Computed values

According to r2SCAN+rVV10, the reaction 2 PC6H6O3* → PC6H6O2* + PC6H5O3* + HO* at a full inhibitor layer of phenylphosphonic acid (bound by PhPO3H2 → PC6H6O3* + ½ H2; 4.5 per nm²) on bare TiN(100) slab (1.78 nm² surface unit cell) (remark: other bonds change too) has a dTS(P–O) of the bond cleaved in the reaction of 2.15 Å, a lower bound on the imaginary frequency of the transition state of 284 cm-1 and a zero-point energy change from the reactant state to the transition state of -0.10 eV.